Simulation summary

Task: estimate the PET-OMAD-S (machine-learned potential) result for Cu2PdZn4 (No. 139).
Answer: elastic constant C44 76.92 GPa, Poisson's ratio (Hill average) 0.344, longitudinal speed of sound in a polycrystal 4.538 km/s, transverse speed of sound in a polycrystal 2.213 km/s and elastic Debye temperature 305.6 K

Task: estimate the PET-OMat-S (machine-learned potential) result for AsS2Y3 (No. 164).
Answer: elastic constant C44 68.36 GPa, Poisson's ratio (Hill average) 0.273, longitudinal speed of sound in a polycrystal 5.386 km/s, transverse speed of sound in a polycrystal 3.008 km/s and elastic Debye temperature 354.2 K